Calculations on a neutral tellurium monovacancy in Pt2S2SeTe (P2/m, no. 10) (24-site supercell) with DFT-HSE06 yield a density of states within about 0.4 eV of the Fermi energy of 0.169 states/eV per atom.
Calculations on a neutral Sc-on-Hf antisite (site 2 of 3) in Sc3Hf5N8 (R-3m) (32-atom cell) with HSE12s yield a density of states within about 0.4 eV of the Fermi energy of 0.203 states/eV per atom.